Calculated properties

Formula  Symmetry  Case  Method  Remark  Result  experiment
Pa3Rh3Sb4  I-43d  point defect O_Sb  r2SCAN with HSE06 band edges  -  unpaired-spin count for q = +1 0.00; unpaired-spin count for q = -1 2; unpaired-spin count for q = -2 3  -
Cd3ZnO4  Pmn21  F on O's site, site 2a at 0 0.83 0.14  HSE06  -  charge-state transition level (+/0) referenced to the VBM 1.29 eV; charge-state transition level (+/0) under the CBM 0.01 eV  -
α-TiNI  -  point defect O_I  r2SCAN+rVV10 with HSE06 band edges  -  charge-state transition level (0/-) referenced to the VBM 0.00 eV; charge-state transition level (0/-) under the CBM 0.54 eV  -
NbVCAs  P63/mmc  disordered solid solution  r2SCAN  -  mean separation between nearest-neighbor niobium and carbon atoms 2.20 angstrom; mean separation between nearest-neighbor vanadium and carbon atoms 2.11 angstrom  -
bcc Al (100) surface  -  outermost layer Al, subsurface Al  r2SCAN  -  γ_surf 1.13 J/m²  Al (Fm-3m): mean surface energy 0.98 J/m² (crystal-vapor)
Zr3TiS8  R-3m  -  HSE06  -  calculated monolayer band gap 1.55 eV  -
LaV3O9  P21/m  point defect Cr_V, site 4f at 0.44 0.57 0.3  r2SCAN with HSE06 band edges  -  ZPL position for electron capture by a center of charge +1 2.19 eV; reorganisation energy λ for electron capture by a centre of charge +1 0.85 eV; average phonon energy for electron capture in charge state +1 76 meV; S (Huang–Rhys, lower bound) for e⁻ capture at q = +1 11.2; classical ΔEb for nonradiative electron capture at charge +1 0.53 eV; photoluminescence peak energy for radiative recombination of a conduction-band electron with the defect in charge state +1 1.34 eV  -
KTlO  C2/m  (001) surface, ending in K over O, from the bulk band edges  r2SCAN  -  CBM depth below vacuum 1.13 eV  -
diamond-cubic Ge  Fd-3m  N_Ge–O_i  HSE06  -  pair binding energy (positive = bound) for N_Ge• + O_i× -> (N_Ge-O_i)• 0.74 eV; pair binding energy (positive = bound) for N_Ge× + O_i× -> (N_Ge-O_i)× 0.82 eV; pair binding energy (positive = bound) for N_Ge′ + O_i× -> (N_Ge-O_i)′ 0.84 eV  -
monoclinic Gd2O3  C2/m  (010) surface, ending in Gd2O3 over Gd2O3  r2SCAN  -  γ_surf 1.49 J/m²  -
clinopyroxene CaMgGe2O6  -  point defect Mn_Mg  r2SCAN with HSE06 band edges  -  unpaired-spin count for q = +2 3; unpaired-spin count for q = +1 4; unpaired-spin count for q = 0 5  -
Ta4Mn3Fe (010) surface  Pmmm  outermost layer Ta2Mn2, subsurface Ta2MnFe and, on the other side, outermost layer Ta2MnFe, subsurface Ta2Mn2  r2SCAN  -  surface energy averaged over both terminations 2.80 J/m²; mean direction-averaged surface stress (tensile positive) 2.3 N/m  -
tetragonal NaBH4  P42/nmc  excess electron self-trapped as a small polaron  r2SCAN  no self-trapped carrier was found  polaron binding energy 0.00 eV  -
diamond cubic Si  -  Au_Si–H_i  HSE06  -  μ_spin(q = +1) 1 μB; μ_spin(q = -1) 1 μB; μ_spin(q = -2) 0 μB  -
MoN  P63/mmc  isolated Co solute atom  r2SCAN  it replaces Mo; with a chemical potential of 0.0 eV for the replaced atom  solution energy relative to the elemental solute 0.65 eV  -
FeGa3  P42/mnm  point defect Sn_Ga, site 8j at 0.34 0.34 0.26, in the growth that favours it most  r2SCAN with HSE06 band edges  -  formation energy E_f of the defect with charge +1 for a Fermi level at the top of the valence band -0.05 eV; formation energy E_f of the defect with charge 0 for a Fermi level at the top of the valence band 0.61 eV; formation energy E_f of the defect with charge -1 for a Fermi level at the top of the valence band 1.95 eV  -
chalcopyrite MgSnP2  -  point defect Al_Sn, in the growth that favours it most  r2SCAN with HSE06 band edges  -  formation energy E_f of the defect with charge +1 for a Fermi level at the top of the valence band 1.82 eV; formation energy E_f of the defect with charge 0 for a Fermi level at the top of the valence band 1.54 eV; formation energy E_f of the defect with charge -1 for a Fermi level at the top of the valence band 1.59 eV  -
HgCdS2 (01-18) surface  R3m  outermost layer HgCdS2, subsurface HgCdS2, from the bulk band edges  HSE06  -  CBM depth below vacuum 5.17 eV  -
cubic ThO2 (331) surface  -  outermost layer O, subsurface Th, from the bulk band edges  HSE06  -  CBM depth below vacuum 0.05 eV  -
YTaO4 (001) surface  P21/c  outermost layer O, subsurface O and YTa  r2SCAN  -  γ_surf 1.27 J/m²  -
BaCaO2  Pnma  point defect F_O, site 4c at 0.16 0.25 0.75, in the growth that favours it most  r2SCAN with HSE06 band edges  further charges may be stable  defect formation energy E^f for a mid-gap Fermi level -0.89 eV  -
LaPt (001) surface  Cmcm  outermost layer LaPt, subsurface LaPt  r2SCAN  -  γ_surf 1.11 J/m²  -
Co0.492Rh0.508  Fm-3m  random alloy  r2SCAN  -  average sphere-integrated spin moment magnitude per Rh atom 0.73 μB; average sphere-integrated spin moment magnitude per Co atom 2.16 μB  -
Al6C3N2  R-3m  point defect Si_N  r2SCAN with HSE06 band edges  -  charge-state transition level (0/-) referenced to the VBM 0.16 eV; charge-state transition level (0/-) under the CBM 0.25 eV  -